Simulation summary

- GaAs (F-43m) with 6.25% of the As atoms replaced by Sn (1.4×10²¹ cm⁻³), neutral dopants in a periodic supercell, undoped r2SCAN lattice parameters, without SOC: LAK on r2SCAN geometries (remark: not checked against measurements) mean Sn-p state energy in the valence band, E − E_VBM -0.81 eV, bottom of the Sn p level in the valence band (above the valence band edge) -0.97 eV, E_top of the Sn p valence-band level, E − E_VBM -0.68 eV, occupation of the Sn p-like state in the valence band 100 %, share on Sn of the Sn p level in the valence band 28 %